First-principles data

## CaZn2P2 in P-3m1, (11-20) surface, 4.0 Å film
HSE06 results
electron affinity (EA): 2.56 eV

## rhombohedral BiSb (11-20) in R3m, No. 160, slab thickness = 11.1 Å
HSE06 results
remark: doubtful: the step to a band edge, which was taken from another method's bands, may not hold here
VBM depth below vacuum: 4.43 eV

## monoclinic BiSbSeTe2 in Pm, No. 6
r²SCAN+D4 results
remark: doubtful: it includes the strain energy of another functional's geometry
E_f: -0.25 eV atom⁻¹

## CaBaHfZrO6 in Pm
r2SCAN results
remark: doubtful
harmonic mean of the directional hole effective masses: 2.117 m_e

## Al4Sb3As in P-43m
r2SCAN results
remark: doubtful: it includes the strain energy of another functional's geometry
E_f: -0.34 eV atom⁻¹

## rhombohedral GaB3Sb3P in R3m, No. 160
PBEsol results
remark: doubtful: the k-mesh, or the interpolation on it, may be too coarse
GH: 63.25 GPa
Young's modulus (Voigt–Reuss–Hill average): 155.7 GPa
Poisson's ratio (Voigt–Reuss–Hill average): 0.231
empirically estimated Vickers hardness: 9.551 GPa
aggregate compressional wave velocity VP: 5.668 km s⁻¹
aggregate shear-wave velocity VS: 3.353 km s⁻¹

## orthorhombic Al4PAs3 in Amm2, No. 38, neutral missing aluminum atom (next to 3 As and 1 P), 32-atom supercell
HSE06 results
remark: doubtful: the moment doesn't fit the electron count, so bands are partly filled on this k-mesh
computed largest eigenvalue gap in the neighborhood of the Fermi level: 1.088 eV
computed energy gap between occupied and unoccupied states: 0.000 eV
total spin magnetic moment of the cell: 1.995 μB
largest single-site spin moment (m_max): 0.275 μB

## Cs2NaGaCl6 in R-3m
PBEsol results
E_f: -1.72 eV atom⁻¹